DFT results

Pr2Pt2In (P4/mbm, no. 127) | PBEsol | formation enthalpy: -0.94 eV/atom
MgMoN2 (P63/mmc) | r²SCAN | formation enthalpy: -1.07 eV/atom
TlPO4 (Cmcm) | r2SCAN+rVV10 | formation enthalpy: -1.81 eV/atom
LiMg2Ag2 (Cmcm, no. 63) | r²SCAN | formation enthalpy: -0.18 eV/atom